At the PBE level, the (001) surface of W2Nb [I4/mmm, No. 139] (4.8 Å thin film) shows a mean distance to the closest neighbouring atom of 2.681 Å, a film thickness measured between the outermost atomic centers of 2.841 Å and a shortest interatomic distance of 2.681 Å.
At the PBE level, the (100) surface of WTi [P2_1/m, No. 11] (10.9 Å thin film) shows a mean distance to the closest neighbouring atom of 2.654 Å, a film thickness measured between the outermost atomic centers of 9.978 Å and a shortest interatomic distance of 2.581 Å.
According to PBE+D3(BJ), a sheet of PtHfS4 [P2/m, No. 10] (2-layer) (remark: doubtful: the cells may differ in a second way, such as a distortion that only some of them made, so their differences needn't come from the stated change) has a mean distance to the closest neighbouring atom of 2.431 Å, a thickness excluding van der Waals radii of 8.630 Å and a mean interlayer spacing ⟨d⟩ of 5.560 Å.
At the PBEsol level, the (010) surface of YNbO4 [P2/c] (10.8 Å film) shows a mean distance to the closest neighbouring atom of 1.931 Å, a film thickness measured between the outermost atomic centers of 10.06 Å and a shortest interatomic distance of 1.835 Å.
According to PBE+D3(BJ), a sheet of In2SeS [R3m, No. 160] (3-layer) has a mean distance to the closest neighbouring atom of 2.598 Å, a thickness excluding van der Waals radii of 21.62 Å and a mean interlayer spacing ⟨d⟩ of 8.171 Å.
At the PBE+D3(BJ) level, a sheet of Sn3Se5S [R3] (2 layers) shows a mean distance to the closest neighbouring atom of 2.667 Å, a thickness excluding van der Waals radii of 9.204 Å and a mean interlayer spacing ⟨d⟩ of 5.993 Å.
According to PBE, the (001) surface of marcasite FeTe2 (5.8 Å thin film) (remark: doubtful) has a mean distance to the closest neighbouring atom of 2.404 Å, a film thickness measured between the outermost atomic centers of 3.867 Å and a shortest interatomic distance of 2.356 Å.
At the PBE level, the (11-20) surface of ZnMnOTe [P3m1, No. 156] (7.8 Å thin film) shows a mean distance to the closest neighbouring atom of 2.126 Å, a film thickness measured between the outermost atomic centers of 7.369 Å and a shortest interatomic distance of 1.922 Å.
At the PBE level, the (11-20) surface of Pb3C2Ge [P3m1, No. 156] (6.0 Å thin film) shows a mean distance to the closest neighbouring atom of 2.130 Å, a film thickness measured between the outermost atomic centers of 5.208 Å and a shortest interatomic distance of 1.275 Å.
According to PBEsol, the (0001) surface of SnCu3 [P6_3/mmc, No. 194] (6.4 Å thin film) has a mean distance to the closest neighbouring atom of 2.625 Å, a film thickness measured between the outermost atomic centers of 4.756 Å and a shortest interatomic distance of 2.590 Å.
At the PBEsol level, the (0001) surface of Zr3Hf [P6_3/mmc, No. 194] (10.2 Å thin film) shows a mean distance to the closest neighbouring atom of 3.006 Å, a film thickness measured between the outermost atomic centers of 7.436 Å and a shortest interatomic distance of 3.004 Å.
At the r²SCAN level, the (11-20) surface of HfZrTiN3 [P3m1] (9.4 Å film) shows a mean distance to the closest neighbouring atom of 2.119 Å, a film thickness measured between the outermost atomic centers of 7.850 Å and a shortest interatomic distance of 1.985 Å.